splitting of adsorbed H2 into 2 adsorbed hydrogen atoms on the molybdenum (110) surface carrying 2.3 cyclopentadienyl groups per square nanometer, 1.75 nm² cell by rev-vdW-DF2 (remark: this method missed its lab check on clean surfaces' barriers; the clean surface's value is doubtful; the clean surface's cell may differ in width) -> energy of the transition state less that on the clean surface, both relative to the gas -0.09 eV
reaction Ru(EtCp)2* + H* → Ru(EtCp)* + EtCpH* on Ru(0001) precovered with 5.0 H per nm², 1.59 nm² cell, EtCpH: 1-ethylcyclopentadiene by optB88-vdW//rev-vdW-DF2 (remark: the same calculation in rev-vdW-DF2 missed its lab check on clean surfaces' barriers; the search may have missed a lower arrangement of the layer; the clean surface's value is doubtful; only an estimate, as no saddle converged; the clean surface's cell may differ in width; it binds differently on the clean surface) -> energy of the transition state less that on the clean surface, both relative to the gas 0.47 eV